Calculated properties

Si(100)-(2×1), with one NH2 and one H on each dimer, and every NH2 on the same side of the row, band of the Si-N stretch of NH2 bonded to Si (2 modes per cell) at the reacting site after the step N-H* + SiMe3(NMe2) → N-SiMe3* + HNMe2, 1.2 nm² cell by r2SCAN+rVV10 (remark: the product may have lower forms) => harmonic wavenumber of the lowest mode in the band 785 cm-1, position of the band's highest-lying mode in the harmonic approximation 794 cm-1
α-cristobalite SiO2(101) with 4.9 single silanols per nm², band of the antisymmetric C-H stretch of CH3 bonded to N (the higher in wavenumber of 2 such; 6 modes per cell) at the reacting site after the step Ge-O-H* + Hf(NMe2)4 → Ge-O-Hf(NMe2)3* + HNMe2 (earlier: GeCl4 binds at O-H and loses Cl as HCl, then H2O replaces the grafted group's Cl with OH, releasing HCl (three times)), 1.6 nm² cell by r2SCAN+rVV10 (remark: such values missed their lab check in r2SCAN+rVV10; the product may have lower forms) => harmonic wavenumber of the lowest mode in the band 3048 cm-1, position of the band's highest-lying mode in the harmonic approximation 3101 cm-1
Ru(0001) with 0.25 ML of O in hcp hollows, (2×2), band of the antisymmetric C-H stretch of CH3 bonded to C (mixed with the antisymmetric C-H stretch of CH2 bonded to C and Zn; the lower in wavenumber of 2 such; 3 modes per cell) at the reacting site after the step ZnEt2 → ZnEt* + Et*, slab model with a cell area of 1.0 nm² by r2SCAN+rVV10 (remark: such values missed their lab check in r2SCAN+rVV10; the product may have lower forms) => harmonic wavenumber of the lowest mode in the band 3048 cm-1, position of the band's highest-lying mode in the harmonic approximation 3074 cm-1
bare AlN(10-10), band of the C-H stretch of CH3 bonded to N (the 2nd highest in wavenumber of 6 such; 2 modes per cell) at the reacting site after the step Hf(NMe2)4 → Hf(NMe2)3* + NMe2*, 0.9 nm² cell by r2SCAN+rVV10 (remark: the product may have lower forms) => harmonic wavenumber of the lowest mode in the band 3130 cm-1, position of the band's highest-lying mode in the harmonic approximation 3153 cm-1
H-terminated 4H-SiC(0001) (one H per surface Si atom), band of the rock of CH3 bonded to N (mixed with the antisymmetric N-C stretch of CH3 bonded to N; the 2nd highest in wavenumber of 3 such; 4 modes per cell) at the reacting site after the step Si-H* + Hf(NMe2)4 → Si-Hf(NMe2)3* + HNMe2, slab model with a cell area of 1.0 nm² by r2SCAN+rVV10 (remark: the product may have lower forms) => harmonic wavenumber of the lowest mode in the band 1139 cm-1, position of the band's highest-lying mode in the harmonic approximation 1153 cm-1